Computed values

HfZrO4 (HZO) (space group Pc), Al incorporated on the Zr sublattice (AlZr), polar orthorhombic phase, Hf and Zr in alternate (001) planes, charge 0, spin 1/2, about C1 symmetry, nucleus: Al with 6 O at 1.92 to 2.00 Å, part of the defect, 1.97 Å from the atom with the most spin by r²SCAN on HSE06 geometries (remark: a lower, rearranged state exists; the isotropic part lacks core polarization) -> isotropic ²⁷Al hyperfine coupling a -24.1 MHz, axial ²⁷Al hyperfine coupling b (A∥ = a + 2b) 0.76 MHz
wurtzite aluminum nitride, H-H pair (H(i)–H(i)), charge -1, spin 1/2, about C3v symmetry, nucleus: Al with 4 N at 1.88 to 1.89 Å, 3.83 Å from the atom with the most spin, mean of 3 alike by PBEsol on HSE06 geometries (remark: this charge is never the stable one; the isotropic part lacks core polarization) -> isotropic ²⁷Al hyperfine coupling a 4.26 MHz, axial ²⁷Al hyperfine coupling b (A∥ = a + 2b) 0.57 MHz
alpha-Al2O3 (space group R-3c), C on O's site next to N on O's site, charge +1, spin 1, about C1 symmetry, nucleus: Al with 5 O at 1.86 to 1.99 Å and 1 C at 2.02 Å, 2.02 Å from the atom with the most spin by hybrid DFT (HSE06) (remark: the ground state is unsure; the isotropic part lacks core polarization) -> isotropic ²⁷Al hyperfine coupling a 63.7 MHz, axial ²⁷Al hyperfine coupling b (A∥ = a + 2b) 7.25 MHz
low quartz (silica), Al-As pair (AlSi–AsSi), charge +1, spin 1/2, about C1 symmetry, nucleus: Al with 4 O at 1.68 to 1.81 Å, part of the defect, 1.81 Å from the atom with the most spin by r²SCAN on HSE06 geometries (remark: HSE06, which gave the structure, may spread the hole too far; the isotropic part lacks core polarization) -> isotropic ²⁷Al hyperfine coupling a -26.3 MHz, axial ²⁷Al hyperfine coupling b (A∥ = a + 2b) 0.41 MHz
diamond cubic silicon (space group Fd-3m), Al-In pair (AlSi–InSi), charge -1, spin 1/2, about C3v symmetry, nucleus: Al with 3 Si at 2.39 to 2.40 Å and 1 In at 2.71 Å, part of the defect and with the most spin by PBEsol on HSE06 geometries (remark: the isotropic part lacks core polarization) -> isotropic ²⁷Al hyperfine coupling a 41.8 MHz, axial ²⁷Al hyperfine coupling b (A∥ = a + 2b) 26.0 MHz